Computed values

Within r²SCAN+rVV10, the lead tin fluoride Pb2SnF6 (P2/c, No. 13) (remark: without LO-TO splitting) is found to have a top zone-centre optical mode of 440 cm^-1.

Within r2SCAN, Th2SiP6O21 (P21/m, No. 11) (remark: without LO-TO splitting) is found to have a top zone-centre optical mode of 1283 cm^-1.

calcium peroxide (CaO2) (I4/mmm, No. 139) was studied in HSE06 (remark: without LO-TO splitting), where its top zone-centre optical mode equals 965 cm^-1.

Li5I2Br3 (I4/mmm) was studied in r²SCAN+D4 (remark: without LO-TO splitting), where its top zone-centre optical mode equals 319 cm^-1.

Within r²SCAN+rVV10, β-Cu2BaS2 (remark: without LO-TO splitting) is found to have a top zone-centre optical mode of 303 cm^-1.

Na(NH3)I (P21/m) was studied in r²SCAN+rVV10 (remark: without LO-TO splitting), where its top zone-centre optical mode equals 3521 cm^-1.

Within r2SCAN, the yttrium titanium molybdenum oxide Y2Ti3MoO12 (P21, No. 4) (remark: without LO-TO splitting) is found to have a top zone-centre optical mode of 885 cm^-1.

Within r2SCAN, Li2PoF6 (P-31m, No. 162) (remark: without LO-TO splitting) is found to have a top zone-centre optical mode of 522 cm^-1.